First-principles data

compound	method	remark	E_th (thermochemical, 0 K) [eV]
the gas-phase ion-pair formation e⁻ + MoCp2Cl2 → MoCpCl2⁺ + Cp⁻ + e⁻	B2GP-PLYP-D3(BJ)//ωB97X-D3(BJ)	not checked against measurements	8.40